Computed values

- As1 Mo1 P2 Ta1 W1 (Cm, No. 8): SevenNet-l3i5 (machine-learned potential) polycrystalline transverse sound velocity 2.633 km/s, elastic Debye temperature θ_D 350.5 K
- Bi2Sb2SeTe5 (Pm), sheet, 1 layer: PET-OMat-S+D3(BJ) (machine-learned potential) heat of formation -0.12 eV per atom
- matlockite-type BaFI(100) surface (P4/nmm, No. 129), film 13.8 angstroms in thickness: GGA-PBE electron affinity χ 0.83 eV
- B2 Mo3 (P4/mbm, No. 127), gallium substituting for boron, on 1 of 12 sublattice sites: r²SCAN+SOC N(E) within ~0.4 eV of E_F 0.503 states/eV per atom
- InGa2P3 (P3m1), neutral H interstitial, 24-atom cell, from the pure elements: r²SCAN defect formation enthalpy ΔH_f 2.14 eV
- F1 N1 Sr1 Zn1 (P4/nmm, No. 129), lanthanum substituting for strontium, La doping level: 25%: GGA-PBE (remark: doubtful) net μ_spin per cell 0.200 μB, maximum local spin moment 0.107 μB
- Au1 Sn1 Y1(101̄0) surface (P6₃mc, No. 186), film 8.2 angstroms in thickness: r²SCAN N(E) within ~0.2 eV of E_F 0.440 states/eV per atom
- C1 N3 Zr4(010) surface (C2/m, No. 12), film 4.9 angstroms in thickness: GGA-PBEsol electron work function 3.12 eV